Computed values

Within r2SCAN (Freysoldt), 3-fold VO beside the dopant in Al-doped polar HfO₂ with Δμ(O) = −2 eV (remark: Fermi level 2 eV below the conduction edge) is found to have a formation energy (E_form) of 3.78 eV.